Computed values

At the r2SCAN meta-GGA level, ScSbSe (P4/nmm, tetragonal) (+3% uniaxial strain along [001]) shows a lattice parameter a of 3.839 Å, a unit-cell parameter c of 10.14 Å, a crystal density of 5.458 g/cm³, a mean distance to the closest neighbouring atom of 2.803 Å, a minimum first-shell coordination distance d_min of Sb of 2.976 Å and a longest center-to-vertex distance in the Sb coordination polyhedron of 3.131 Å.